Calculated properties

| Formula | Space group | System | experiment | Functional | Remark | Bulk modulus B0 [GPa] |
|---|---|---|---|---|---|---|
| CsRbZn2SbP | P-3m1, #164 | - | - | PET-OMat-S (machine-learned potential) | - | 27 |
| TaIrCu4 | F-43m, #216 | - | - | DFT (r2SCAN) | - | 234 |
| NbV2Si6 | C222, #21 | - | - | PET-OMat-S (machine-learned potential) | - | 172 |
| BaSrPCl | R3m | - | - | optB88-vdW | - | 35 |
| In4SiC4 | P6_3mc, #186 | - | - | DFT-PBEsol | - | 114 |
| Mn3FePt4 | P4/mmm, #123 | - | - | DFT (r2SCAN) | not the ground state | 184 |
| LiTmNiSn | F-43m, #216 | - | - | PET-OMat-S (machine-learned potential) | - | 85 |
| LiTiIrSn | F-43m, #216 | - | - | BLYP | - | 130 |
| Rb2PdS2 | Cmc21 | - | - | DFT (r2SCAN) | - | 35 |
| WPt5 | P4/mmm, #123 | - | - | DFT-PBEsol | - | 293 |
| BaMgAgGa | R3m, #160 | - | - | PET-OMAD-S (machine-learned potential) | - | 33 |
| Pb2GeI6 | R-3m, #166 | - | - | rev-vdW-DF2 | - | 15 |
| Ba4Pt | Pm-3m, #221 | - | - | DFT-PBEsol | - | 20 |
| Ca2PtCuAl4 | Amm2, #38 | same cell size and shape as Ba2PtCuAl4 | - | DFT (r2SCAN) | - | 18 |
| β-mercuric sulfide | - | - | HgS (cinnabar): bulk modulus 19.4 GPa (isothermal, powder XRD) | rev-vdW-DF2 | - | 54 |
| Ca2Sc3GaB4O14 | R3, #146 | - | - | SevenNet-0 (machine-learned potential) | - | 82 |